Calculated properties

formula; space group; functional; result
monoclinic FeSbTe; P2/m; r2SCAN+SOC; "MAE/V 1.74 MJ/m³; magnetocrystalline anisotropy (MCA) 0.72 meV per magnetic atom"
orthorhombic TlMnCl₃; Pnma; r2SCAN+SOC; "MAE/V 0.0016 MJ/m³; magnetocrystalline anisotropy (MCA) 0.0013 meV per magnetic atom"
monoclinic Ca₃F₇; C2/m; r2SCAN+SOC; "MAE/V 0.022 MJ/m³; magnetocrystalline anisotropy (MCA) 0.018 meV per magnetic atom; spin magnetization 0.09 T"
Na2VAs2; Ibam; r2SCAN+SOC; "MAE/V 0.58 MJ/m³; magnetocrystalline anisotropy (MCA) 0.43 meV per magnetic atom"